Computed values

r²SCAN+rVV10 gives tetragonal ordered Mg0.2Cd0.8Te [I-4m2] a one-dimensional r.m.s. amplitude of vibration of magnesium atoms at 298 K of 0.152 Å, a one-dimensional r.m.s. amplitude of vibration of cadmium atoms at 298 K of 0.163 Å and a one-dimensional r.m.s. amplitude of vibration of tellurium atoms at 298 K of 0.142 Å.

DFT-r2SCAN predicts that CrO(SeO4) [P-1] has a one-dimensional r.m.s. amplitude of vibration of chromium atoms at 298 K of 0.067 Å, a one-dimensional r.m.s. amplitude of vibration of selenium atoms at 298 K of 0.066 Å and a one-dimensional r.m.s. amplitude of vibration of oxygen atoms at 298 K of 0.099 Å.

DFT-r2SCAN predicts that rhombohedral F6InZn [R-3] has a one-dimensional r.m.s. amplitude of vibration of zinc atoms at 298 K of 0.093 Å, a one-dimensional r.m.s. amplitude of vibration of indium atoms at 298 K of 0.097 Å and a one-dimensional r.m.s. amplitude of vibration of fluorine atoms at 298 K of 0.129 Å.

r²SCAN+U predicts that wolframite-type MnMoO4 has a one-dimensional r.m.s. amplitude of vibration of manganese atoms at 298 K of 0.082 Å, a one-dimensional r.m.s. amplitude of vibration of molybdenum atoms at 298 K of 0.067 Å and a one-dimensional r.m.s. amplitude of vibration of oxygen atoms at 298 K of 0.085 Å.